We ran harmonic transition-state theory on RPBE//rev-vdW-DF2 on the reaction Ru(C2H5)Cp(CO)2* → RuCp(CO)2* + C2H5* on Ru(10-15) precovered with 8.9 O per nm² (surface cell area 1.69 nm²) (remark: the layer has a lower arrangement that the search missed; the program warned about an electronic state; the layer rearranges into a higher form than its reference, and a lower one may exist; the search may have missed a lower arrangement of the layer; may be too fast, as any rise to the separated fragments isn't counted) and found that its log10 of the unblocked reaction probability per gas-surface encounter at 300 °C (no blocking by the layer) is -15.2.

We ran harmonic transition-state theory on RPBE//rev-vdW-DF2 on the reaction (CH3)3CNH2* → CH3C(CH2)(CH3)NH2* + H* on Mo(110) precovered with 1.7 C6H6 per nm² (1.75 nm² cell) (remark: any barrier to entering the layer is left out; may be too fast, as any rise to the separated fragments isn't counted) and found that its log10 of the unblocked reaction probability per gas-surface encounter at 300 °C (no blocking by the layer) is -12.6.